At the PBEsol+DMFT level, NbMoSeTe3 in P3m1 shows a largest long-lived d-shell local moment in the paramagnetic state of 0.300 μ_B, a max. d-shell μ_inst of 1.787 μ_B and a mass enhancement m*/m of 1.188.
According to PBEsol+DMFT, vanadium diantimonide in #140 (-3% biaxial strain in (110), no Poisson relaxation) has a largest long-lived d-shell local moment in the paramagnetic state of 0.354 μ_B, a max. d-shell μ_inst of 1.885 μ_B and a mass enhancement m*/m of 1.307.
According to PBEsol+DMFT, molybdenum disulphide in #166 has a largest long-lived d-shell local moment in the paramagnetic state of 0.106 μ_B, a max. d-shell μ_inst of 1.765 μ_B and a mass enhancement m*/m of 1.090.
At the PBEsol+DMFT level, AuPd in Pmmn shows a largest long-lived d-shell local moment in the paramagnetic state of 0.041 μ_B, a max. d-shell μ_inst of 0.642 μ_B and a mass enhancement m*/m of 1.067.
According to PBEsol+DMFT, CaNiGe in P4/nmm has a largest long-lived d-shell local moment in the paramagnetic state of 0.075 μ_B, a max. d-shell μ_inst of 0.971 μ_B and a mass enhancement m*/m of 1.198.
According to PBEsol+DMFT, TiSeTe in P3m1 has a largest long-lived d-shell local moment in the paramagnetic state of 0.097 μ_B, a max. d-shell μ_inst of 1.515 μ_B and a mass enhancement m*/m of 1.153.
At the PBEsol+DMFT level, MnCoNiZn in #216 shows a largest long-lived d-shell local moment in the paramagnetic state of 3.381 μ_B and a max. d-shell μ_inst of 3.562 μ_B.
According to PBEsol+DMFT, TiIrRhPt in #47 has a largest long-lived d-shell local moment in the paramagnetic state of 0.050 μ_B, a max. d-shell μ_inst of 1.563 μ_B and a mass enhancement m*/m of 1.066.